Simulation summary

4H-SiC (P63mc), Mg on Si's site next to Si on C's site, on the quasi-cubic site of C and the quasi-cubic site of Si, net spin 0 μB at charge 0 and 1 μB at charge -1 / HSE / ΔQ (0/-1): 1.18 amu^½ Å / peak atomic displacement for the 0/-1 charge-state pair: 0.15 angstrom